Mg4Rh5Ge in P4/mmm by GGA-PBEsol → E_form -0.47 eV atom⁻¹
HfMoSn2Se8 in C2/m by r2SCAN+rVV10 (remark: not the ground state) → unit cell dimension a 12.08 Å, cell length b 7.420 Å, c 8.977 Å, D_calc 6.322 g/cm3, mean nearest-neighbour distance 2.629 Å, lattice angle β of the conventional cell 131.7 °
LaPd6Bi in P4/mmm, Sn substituting for Bi, 1 in 4 by PET-OMat-S (machine-learned potential) → energy of substitution -1.10 eV
trigonal Pt2SnSSe5 in P3m1, point defect V_Se^0 (site 2 of 5), 36-atom cell, from the pure elements by r2SCAN+D3(BJ) → formation energy E_f 2.29 eV
triclinic Au4Pd5Mg4 in P-1, point defect Zn_Pd (next to 3 Au, 5 Mg and 4 Pd), 1 in 10 by GGA-PBEsol → D(E) averaged from about 0.4 eV below to about 0.4 eV above EF 0.331 states/eV per atom
Y2AuIn8 in Cmmm, neutral Au-on-Y antisite, 33-atom cell by GGA-PBEsol → D(E) averaged from about 0.4 eV below to about 0.4 eV above EF 0.398 states/eV per atom
tetragonal SnCuPd2 in P4/mmm, point defect Sn_Pd^0, 32-atom cell by OFR2 → D(E) averaged from about 0.4 eV below to about 0.4 eV above EF 0.439 states/eV per atom
alpha′-InAg3, point defect Cu_In, 1 in 8 by LDA (remark: doubtful: it includes the strain energy of another functional's geometry) → energy of substitution 0.50 eV
trigonal Al3NP2 in P3m1, point defect P_Al^0 (site 1 of 6), 48-atom cell by HSE (remark: doubtful) → total spin moment per cell 0.500 Bohr magnetons, maximum local spin moment 0.119 Bohr magnetons
monoclinic BiTl5Se4 in C2/m by HSE → E_form -0.42 eV atom⁻¹
ZnWO4, (001) film, about 8 Å thick ({101} on the underlying tetragonal axes), with S for the outermost O by GW (G₀W₀@r2SCAN) → calculated band gap 2.89 eV
L12 AgPt3, point defect Al_Pt, 1 in 24 by r²SCAN → D(E) averaged from about 0.4 eV below to about 0.4 eV above EF 0.770 states/eV per atom